Calculated properties

Q: What does r2SCAN+rVV10 give for a free-standing fluorite (Fm-3m) CeO2(110) slab with 8 cation layers (with 2 × (O added as a peroxide) on each face per 42 Å² cell) (remark: not checked against measurements)?
A: The surface stress component parallel to the 5.43 Å lattice vector (positive = tensile) is -0.53 N/m, the tension-positive surface stress at right angles to the cell's 5.43 Å side is 0.30 N/m and the magnitude of the surface shear stress along the 5.43 Å cell edge is 0.01 N/m.